DFT results

Within DSH, HfBr₂I₂ in P2/c, No. 13 is found to have a calculated widest gap in the density of states around E_F of 4.269 eV and a calculated highest occupied to lowest unoccupied eigenvalue gap of 4.269 eV.
Neutral barium on the zinc site (Ba_Zn) in BaZnCr₂O₈ in R3̄, No. 148 (48-atom cell) was studied in r2SCANh, where its calculated widest gap in the density of states around E_F equals 3.842 eV and its calculated highest occupied to lowest unoccupied eigenvalue gap equals 3.842 eV.
Within AK13, an aluminum atom occupying a zinc lattice site (Al_Zn) in Cd₂ZnS₃ in P6₃mc, No. 186 (1 in 6) is found to have a calculated widest gap in the density of states around E_F of 2.583 eV and a calculated highest occupied to lowest unoccupied eigenvalue gap of 0.000 eV.
Within LDA, Mn2SCl2 in C2/m is found to have a calculated widest gap in the density of states around E_F of 1.225 eV and a calculated highest occupied to lowest unoccupied eigenvalue gap of 1.225 eV.
NaGeP in R3m was studied in HSE06, where its calculated widest gap in the density of states around E_F equals 1.217 eV and its calculated highest occupied to lowest unoccupied eigenvalue gap equals 1.217 eV.
Within TPSS, an antimony atom occupying a lead lattice site (Sb_Pb) in PbHgSSe in P3m1, No. 156 (25% Sb) is found to have a calculated widest gap in the density of states around E_F of 0.667 eV and a calculated highest occupied to lowest unoccupied eigenvalue gap of 0.000 eV.
Cd substituting for Si in C40 CrSi2 in P6222 (2.08% Cd) was studied in mBJ, where its calculated widest gap in the density of states around E_F equals 0.456 eV and its calculated highest occupied to lowest unoccupied eigenvalue gap equals 0.000 eV. In experiments on undoped CrSi2 (C40, P6222), the band gap is 0.35 eV (thermal gap, resistivity and Hall effect).
Within r2SCAN, CsSrF₃ in Pm3̄m, No. 221 is found to have a calculated widest gap in the density of states around E_F of 7.175 eV and a calculated highest occupied to lowest unoccupied eigenvalue gap of 7.175 eV.
Within HSE06, a neutral phosphorus vacancy (V_P) (site 3 of 8) in In₃Al₅P₈ in R3m, No. 160 (48-atom cell) (remark: doubtful) is found to have a calculated widest gap in the density of states around E_F of 0.691 eV and a total spin magnetic moment of the cell of 1 μB.
Within HSE06, a neutral Rb interstitial in Rb2KCu3As2 in R-3m (32-atom cell) is found to have a calculated widest gap in the density of states around E_F of 1.954 eV and a calculated highest occupied to lowest unoccupied eigenvalue gap of 0.000 eV.
Within PBEsol, Ag₂O₃ in Fdd2, No. 43 is found to have a calculated widest gap in the density of states around E_F of 0.436 eV and a calculated highest occupied to lowest unoccupied eigenvalue gap of 0.436 eV.
MoO₃-II in P2₁/m, No. 11 was studied in r2SCAN+rVV10, where its calculated widest gap in the density of states around E_F equals 2.325 eV and its calculated highest occupied to lowest unoccupied eigenvalue gap equals 2.325 eV. As measured, MoO3 (α) has a band gap of 3.0 eV (approximate, reported values vary from 2.7 to 3.2 eV).
Within HSE06, a neutral N vacancy (site 4 of 4) in Ba2NbN3 in C2/c (24-atom cell) is found to have a calculated widest gap in the density of states around E_F of 1.240 eV and a calculated highest occupied to lowest unoccupied eigenvalue gap of 0.000 eV.
Within HSEsol, a gallium atom occupying a lead lattice site (Ga_Pb) in PbB₂ZrO₆ in R3̄, No. 148 (1 in 7) is found to have a calculated widest gap in the density of states around E_F of 2.500 eV, a calculated highest occupied to lowest unoccupied eigenvalue gap of 1.410 eV, a total spin magnetic moment of the cell of 1 μB and a largest atomic spin magnetic moment of 0.428 μB.
Within DD-r2SCANH, kesterite Cu₂ZnSnS₄ is found to have a calculated widest gap in the density of states around E_F of 1.194 eV and a calculated highest occupied to lowest unoccupied eigenvalue gap of 1.194 eV.
Within HSE06, a tungsten atom occupying an indium lattice site (W_In) in pyrochlore-type In₂Si₂O₇ (1 in 8) (remark: doubtful: the moment doesn't fit the electron count, so bands are partly filled on this k-mesh) is found to have a calculated widest gap in the density of states around E_F of 1.966 eV, a calculated highest occupied to lowest unoccupied eigenvalue gap of 0.000 eV, a total spin magnetic moment of the cell of 1.25 μB and a largest atomic spin magnetic moment of 0.738 μB.
Neutral antimony on the indium site (Sb_In) in InAl₃As₂Sb₂ in R3m, No. 160 (32-atom cell) was studied in DD-r2SCANH (remark: doubtful: the step to a band edge, which was taken from another method's bands, may not hold here), where its calculated widest gap in the density of states around E_F equals 0.298 eV and its calculated highest occupied to lowest unoccupied eigenvalue gap equals 0.298 eV.
Within optB86b-vdW+U, a barium atom occupying a potassium lattice site (Ba_K) (12-fold site) in glaserite-type K₃ScV₂O₈ (11.1% Ba) is found to have a calculated widest gap in the density of states around E_F of 3.217 eV and a calculated highest occupied to lowest unoccupied eigenvalue gap of 0.000 eV.
Within DD-r2SCANH, TlGeF2Br in P-1 is found to have a calculated widest gap in the density of states around E_F of 4.988 eV and a calculated highest occupied to lowest unoccupied eigenvalue gap of 4.988 eV.
Within HSE12, K₂H₂FeOF₅ in C2/c, No. 15 is found to have a calculated widest gap in the density of states around E_F of 6.052 eV, a calculated highest occupied to lowest unoccupied eigenvalue gap of 6.052 eV and a largest atomic spin magnetic moment of 4.286 μB.
Within HSE06, a scandium atom occupying a lanthanum lattice site (Sc_La) (site 1 of 2) in triclinic La₂W₂O₉ (1 in 4) is found to have a calculated widest gap in the density of states around E_F of 4.511 eV and a calculated highest occupied to lowest unoccupied eigenvalue gap of 4.511 eV.
GdS₂ in P2₁/c, No. 14 was studied in HSE06, where its calculated widest gap in the density of states around E_F equals 0.873 eV, its calculated highest occupied to lowest unoccupied eigenvalue gap equals 0.873 eV and its largest atomic spin magnetic moment equals 7.021 μB.
Within HSE06, Zn substituting for In in Na5InS4 in P21/m (1 in 4) is found to have a calculated widest gap in the density of states around E_F of 2.546 eV, a calculated highest occupied to lowest unoccupied eigenvalue gap of 0.528 eV, a total spin magnetic moment of the cell of 1 μB and a largest atomic spin magnetic moment of 0.274 μB.
Within DD-r2SCANH, neutral magnesium on the cadmium site (Mg_Cd) in MgCdZn₂O₄ in Cmmm, No. 65 (32-atom cell) is found to have a calculated widest gap in the density of states around E_F of 3.501 eV and a calculated highest occupied to lowest unoccupied eigenvalue gap of 3.501 eV.